Simulation summary

formula	space group	system	theory	remark	result
TiSi2 (titanium disilicide)	Cmcm	C49 structure, axes a < c < b, uniaxial tension along [001], other stresses relaxed	r²SCAN	past the first instability in r2SCAN	lowest phonon frequency at 15% tensile strain (small-supercell wavevectors, translational modes excluded, negative if imaginary) -0.58 THz; lowest phonon frequency at 17.5% tensile strain (small-supercell wavevectors, translational modes excluded, negative if imaginary) -3.08 THz
MoSi2	P6222	C40 structure, in shear on (0001) along [-12-10], other stresses relaxed	r²SCAN	treated as a metal, though r2SCAN gives it a small gap	min. optical phonon freq. (Γ point, 19.8% shear strain, imaginary if < 0) 3.67 THz
Ti2N (dititanium nitride)	P4_2/mnm	anti-rutile-type structure, in tension along [001], other stresses relaxed	r²SCAN	-	lowest phonon frequency at 22.5% tensile strain (small-supercell wavevectors, translational modes excluded, negative if imaginary) 2.82 THz
CoAl (cobalt aluminide)	Pm-3m	under uniaxial compression along [100], all other stress components relaxed	r²SCAN	run without spin, though a magnetic state lies lower at the highest stress	lowest phonon frequency at 4% compressive strain (small-supercell wavevectors, translational modes excluded, negative if imaginary) 5.74 THz; lowest phonon frequency at 6% compressive strain (small-supercell wavevectors, translational modes excluded, negative if imaginary) 5.47 THz